First-principles data

a slab model of the monoclinic Hf0.5Zr0.5O2 (-111) surface (P21/c, free-standing, 5 cation layers) (ordering: alternating Hf/Zr planes, surface substitution: O → NH, 4 per face per cell, cell area: 44 Å²) was studied in r²SCAN+rVV10 (remark: not checked against measurements; sensitive to the arrangement of H; the k-mesh can miss a band edge), where its ionisation energy (mean of both faces) equals 4.73 eV and its electron affinity (mean of both faces) equals 0.94 eV.

Within one-shot HSE06 on r²SCAN+rVV10 orbitals and geometries, a free-standing (111) slab of polar orthorhombic (Pca21) HfO2 with 10 cation layers (polar c axis, 45 Å² surface cell with 4 H2O adsorbed per face and 1 H⁺ moved from the P+ face to the P− face) (remark: not checked against measurements; some molecules are loosely bound and turn easily; sensitive to the arrangement of H; the k-mesh can miss a band edge) is found to have an ionisation energy (polarization's positive face) of 6.94 eV and an ionisation energy (polarization's negative face) of 5.61 eV.